When ScYSe3 (space group P2_1/m, monoclinic) is calculated with SevenNet-l3i5 (machine-learned potential), the formation energy from the elements is -1.8 eV/atom.